{"compound": "PtCoGeSi", "space_group": "P4mm", "system": "on the lattice of PtTiGeSi", "method": "r2SCAN+SOC", "magnetization M [Bohr magnetons per atom]": 0.2}
{"compound": "trigonal intermetallic Co4CuIn3", "space_group": "P3m1, trigonal", "method": "r2SCAN", "magnetization M [Bohr magnetons per atom]": 0.9}